When Al₅P₄Sb [Imm2, No. 44] is calculated with PET-MAD-S 1.6 (machine-learned potential), the lowest ω_opt(Γ) (< 0 if imaginary) is 73.73 cm^-1. When CdCl2-type cobalt chloride (uniaxial strain ε = +0.8% along [112̄0]) is calculated with vdW-DF-C09 (remark: without LO-TO splitting), the highest-frequency Γ mode without LO–TO splitting is 274 cm^-1. We ran DFT (PBEsol) on a sheet of WTiTe4 and found that its average nearest-neighbor distance is 2.725 angstrom, its vertical distance between the top and bottom atoms is 3.773 angstrom, its lattice parameter a is 3.474 angstrom, its b-axis length is 6.261 angstrom and its mean Ti-site bond distance (CN = 6) is 2.757 angstrom. When TiSiC₂ [P6₃mc, No. 186] (uniaxial strain ε = -1.5% along [0001]) is calculated with PET-OMat-S (machine-learned potential), the elastic strain energy is 2.469 meV/atom and the σ_uniaxial (tensile > 0) is -4.488 GPa.